- MnSnF4 (#2): r2SCAN+U G-modulus 24 GPa, modulus of elasticity 55 GPa
- CaHf4N6(100) surface (#12): DFT (r2SCAN) specific surface energy 0.99 J m-2